{"formula": "Y-doped, O-deficient tetragonal ZrO₂ (P42/nmc) with Y on 12.5% of cation sites and compensating vacancies on 3.12% of O sites", "case": "clamped to the polar phase's (001) plane at -2% biaxial strain, in its own lowest orientation, one quasi-random Zr28Y4O62 cell", "xc": "r2SCAN+rVV10", "average dynamical charge of Y, Born (transverse) [e]": 3.99, "average dynamical charge of Zr, Born (transverse) [e]": 5.40, "average dynamical charge of O, Born (transverse) [e]": -2.69}